Calculations on the Ir-Sn compound Ir₅Sn₇ (I4mm, no. 107) (r2SCAN-relaxed structure) with PBEsol + Boltzmann transport with a constant mean free path (remark: the same calculation in r2SCAN missed its lab check) yield an apparent carrier density from the size of the mean Hall coefficient at 295 K of 0.591 ×10²² cm⁻³ and a Hall mobility at 295 K per nm of mean free path of 4.00 cm²/(V s).
Calculations on the reaction Mo(PhEt)2 → C16H19Mo* + H* (by C-H scission; Mo(PhEt)2 = bis(ethylbenzene)molybdenum) at a full inhibitor layer of butanethiol (bound by BuSH → C4H9S* + ½ H2; 5.9 per nm²) on clean Mo(110) (1.54 nm² slab cell, gas phase at 10 Pa) with transition-state theory on r²SCAN+rVV10 (remark: not checked against measurements; a structure isn't fully relaxed; from a constrained structure, not a true saddle; the final products' energy is unknown; the inhibitors move aside, over an unknown barrier; with estimated vibrations) yield a log10 of the net rate per site in s⁻¹, ignoring competing reactions (150 °C) of -49.3, a log10 of the net rate per site in s⁻¹, ignoring competing reactions (250 °C) of -40.3 and a log10 of the net rate per site in s⁻¹, ignoring competing reactions (350 °C) of -34.1.
With transition-state theory on ωB97M-V//r²SCAN+rVV10, we obtain for the reaction O-H* + MoO2Cl2 → O-MoO2Cl* + HCl at a full inhibitor layer of acetylacetone (enol) (bound by Hacac + OH* → C5H7O2* + H2O; 3.0 per nm²) on hydroxylated m-ZrO₂(1̄11) with 4.5 bridging OH/nm² (1.33 nm² slab cell, gas phase at 10 Pa) (remark: not checked against measurements; with estimated vibrations) a log10 of the net rate per site in s⁻¹, ignoring competing reactions (250 °C) of -4.5, a log10 of the net rate per site in s⁻¹, ignoring competing reactions (400 °C) of -3.8 and a log10 of the net rate per site in s⁻¹, ignoring competing reactions (550 °C) of -3.4.
With LAK on r²SCAN geometries, we obtain for an H atom (neighbours In at 1.86 Å (which has 4 O), In at 2.05 Å (5 O); nearest O at 2.52 and 2.87 Å) at an O vacancy holding one H (charge +1; as H on metal; the missing O was bonded to 3 In; nearest metals In at 2.0 Å, In at 2.2 Å, In at 2.2 Å, Ga at 3.0 Å and Zn at 3.1 Å) in amorphous In-Ga-Zn oxide (In:Ga:Zn = 4:2:3) (remark: such values missed their lab check, which had only other elements; a learned potential made the glass) a quadrupole coupling C_Q of ²H of 0.052 MHz and a field-gradient asymmetry η of 0.39.